Simulation summary

Within r2SCAN+rVV10, a loss peak (mostly the O-H stretch of weakly hydrogen-bonded OH bonded to Si) in the infrared difference spectrum (after less before, reacting groups only, field normal to the surface, 20 cm-1 line width) of the step O-MoCl4* + H2S → O-MoCl3(SH)* + HCl (earlier: MoCl5 binds at O-H and loses Cl as HCl) on OH-terminated α-cristobalite SiO$_2$(101) with 4.9 single Si-OH groups per nm² (simulation cell of 1.6 nm²) (remark: such values missed their lab check in r2SCAN+rVV10; the product may have lower forms) is found to have a harmonic vibrational wavenumber ν̃ of 3699 cm^-1.
The band of the antisymmetric Al-O stretch of O bonded to three Al and Mo (the higher in wavenumber of 2 such; one mode per cell) at the reacting site after the step MoF6 → MoF5* + F* on bare (0001) surface of α-Al$_2$O$_3$ (simulation cell of 1.4 nm²) was studied in r2SCAN+rVV10 (remark: such values missed their lab check in r2SCAN+rVV10; the product may have lower forms), where its harmonic vibrational wavenumber ν̃ equals 777 cm^-1.
The band of the O-H stretch of hydrogen-bonded OH bonded to two Hf (one mode per cell) at the reacting site before the step O-H* + MoO2Cl2 → O-MoO2Cl* + HCl on amorphous HfO2 with 6.7 OH per nm² (1.2 nm² cell) was studied in r2SCAN+rVV10 (remark: such values missed their lab check in r2SCAN+rVV10; one small patch, and a learned potential made the glass), where its harmonic vibrational wavenumber ν̃ equals 3528 cm^-1 and its ω$_{harm}$ (D in place of H) equals 2570 cm^-1.
The band of the antisymmetric B-H stretch of BH2 bonded to B and N (2 modes per cell) at the reacting site after the step N-H* + B2H6 → N-B2H5* + H2 on β-Si3N4(0001) with 6.0 NH2 and 6.0 NH per nm² (1.5 nm² cell) was studied in rev-vdW-DF2 (remark: such values missed their lab check in r2SCAN+rVV10; the product may have lower forms), where its intensity-weighted centroid of the harmonic frequencies equals 2535 cm^-1.
Within rev-vdW-DF2, the band of the antisymmetric C-H stretch of CH3 bonded to N (the higher in wavenumber of 2 such; 3 modes per cell) at the reacting site after the step N-H* + Hf(NEtMe)4 → N-Hf(NEtMe)3* + HNEtMe on dimerized Si(100)-(2×1) slab with one Si–NH$_2$ and one Si–H bond per dimer (all Si–NH$_2$ on the same side of the row) (simulation cell of 1.2 nm²) (remark: the product may have lower forms) is found to have an intensity-weighted centroid of the harmonic frequencies of 2975 cm^-1.
Within HSE06 at r2SCAN's lattice, the C-vacancy pair ($\mathrm{C_{O}}$–$\mathrm{V_{O}}$) in ordered Hf$_{0.5}$Zr$_{0.5}$O$_2$ (Pc) (polar orthorhombic phase, Hf and Zr in alternate (001) planes, charge +2, at a 3-fold site of O, C1 symmetry, local vibrational mode: the only one, an asymmetric Zr-C-Hf stretch) (remark: its lab check passed, but had no case like this; may lie within the host's longitudinal optical band) is found to have an ω$_{harm}$ of 849 cm^-1.
Within DFT-PBEsol, the band of the O-H stretch of OH bonded to Ga (one mode per cell) at the reacting site before the step O-Si(SiCl3)Cl2* + H2O → O-Si(SiCl3)Cl(OH)* + HCl (earlier: Si2Cl6 binds at O-H and loses Cl as HCl; SiCl3 = trichlorosilyl) on a-InGaZnO$_4$ terminated by OH at an areal density of 6.9 nm⁻² (simulation cell of 1.2 nm²) (remark: such values missed their lab check in r2SCAN+rVV10; one small patch, and a learned potential made the glass) is found to have a harmonic vibrational wavenumber ν̃ of 3694 cm^-1.
The Zn-Be pair ($\mathrm{Zn_{Ga}}$–$\mathrm{Be_{i}}$) in alpha-gallium(III) nitride (charge +1, Cs symmetry, local vibrational mode: the 2nd highest of 7) was studied in RPBE at r2SCAN's lattice (remark: may lie within the host's longitudinal optical band), where its ω$_{harm}$ equals 780 cm^-1.